DFT results

Na<sub>3</sub>LaCl<sub>6</sub> (R3, No. 146) by PBEsol+SOC -> average volume per atom 27.2 Å^3/atom
NaLiInGaS4 (I-4) by PBEsol -> unit-cell edge length a 5.964 angstrom, unit-cell parameter c 10.47 angstrom, crystallographic density D<sub>x</sub> 3.055 g/cm³, average nearest-neighbour interatomic distance 2.397 angstrom